| Compound | Case | Method | Remark | Local s spin magnetization inside the PAW sphere [electrons] | p-projected spin density integrated over the atomic PAW sphere [electrons] |
|---|---|---|---|---|---|
| amorphous InGaZnO₄ quenched at 270 K/ps | O atom (neighbours Zn at 1.90 Å (which has 4 O), In at 2.00 Å (3 O), In at 2.07 Å (5 O); 3.54 Å from the defect) at an O vacancy holding one H (charge 0; as H on metal; the missing O was bonded to 1 In and 3 Zn; nearest metals Zn at 1.9 Å, Zn at 2.1 Å, Zn at 2.3 Å, In at 2.5 Å and Ga at 3.7 Å) | r2SCAN | a learned potential made the glass; the structure isn't a minimum in HSE06; this form is never the stable one in HSE06 | 0.006 | 0.057 |
| amorphous oxide with a metal composition of In:Ga:Zn = 1:4:1 | O atom (neighbours Zn at 1.86 Å (which has 4 O), Ga at 1.86 Å (5 O), Ga at 1.88 Å (3 O); 3.26 Å from the defect) at an O vacancy holding one H (charge 0; as H on metal; the missing O was bonded to 2 Ga and 1 Zn; nearest metals Ga at 1.8 Å, Ga at 1.9 Å, Zn at 2.1 Å, Zn at 3.5 Å and In at 3.7 Å) | HSE06 on r2SCAN geometries | a learned potential made the glass; it may ionize in a larger cell; this form is never the stable one in HSE06 | 0.008 | 0.051 |